First-principles data

When a surface W atom (bonded to H and 10 W, and to N and Zr of the adsorbate; level with the adsorbate-free surface's top heavy atom) beside reacted Zr(NMe2)4 (split into C8H23N4Zr (on W) and H (on W)) on pristine tungsten (110) substrate (adsorbate coverage of 0.88 per nm²) is calculated with PBEsol ΔSCF on r2SCAN+rVV10 geometries (remark: its lab check passed, but had no case like this; other products may be lower), the core-level W 4f7/2 binding energy (from the Fermi level, calibrated to one measured line) is 31.30 eV and the core-level W 4f7/2 binding-energy shift (relative to the substrate's own line) is -0.09 eV.